{"formula": "adsorbed RuCl₂(CO)₃ on Ru(0001) with preadsorbed Al at 13.8 atoms/nm²", "case": "in-plane cell area 1.02 nm²", "xc": "rev-vdW-DF2", "remark": "an adsorbed state may be short-lived; it may split as it lands", "maximum Ru–Cl bond distance in the adsorbate [Å]": 2.75}